Formula; Case; Functional; Remark; Result
ZrO2, tetragonal, S.G. P42/nmc, cation sites 12.5% Y and 6.25% W; stress-free, Zr26Y4W2O64 SQS supercell, one configuration; LDA; the same calculation in r2SCAN+rVV10 missed its lab check; "mean static dielectric constant at fixed strain 33.6; smallest principal value of εr^S (static) 26.1; intermediate principal static dielectric constant at constant strain 33.9; largest principal static dielectric constant at fixed strain 40.7"
perovskite-type KNbO3; (001) film, 0% epitaxial strain, R3m phase, pseudocubic a ≤ b, monodomain, at constant strain and T = 0 K; PBEsol; "the same calculation in r2SCAN+rVV10 missed its lab check; the cell is polar, so this may be a frozen ferroelectric's response"; "average static permittivity ⟨εs⟩ 45.6; out-of-plane static κ 45.1; total (electronic + ionic) dielectric constant along a 45.8; static relative permittivity along the b axis 45.8; εc(0) 45.1"
polar Pca2₁ phase of ZrO2 with 6.25 cat.% Al and 6.25 cat.% Ta; (001) film, in-plane biaxial strain -2%, a single quasi-random Zr28Al2Ta2O64 configuration; LDA; not checked against measurements; "mean static dielectric constant at fixed strain 23.6; low-frequency dielectric constant along the growth direction at constant strain 26.6; average ion-clamped dielectric constant ε∞ 5.46; static dielectric tensor component ε11 at fixed strain, with 1 along the long axis a 19.6; εb at fixed strain (static) 24.5; static dielectric tensor component ε33 at fixed strain, with 3 along the polar axis c 26.6"
polar Pca2₁ phase of ZrO2 with 3.12 cat.% Ge and 3.12 cat.% Ti; stress-free, Zr30GeTiO64 SQS supercell, one configuration; LDA; -; "mean static dielectric constant at fixed strain 26.5; static dielectric tensor component ε11 at fixed strain, with 1 along the long axis a 21.9; εb at fixed strain (static) 29.1; static dielectric tensor component ε33 at fixed strain, with 3 along the polar axis c 28.6"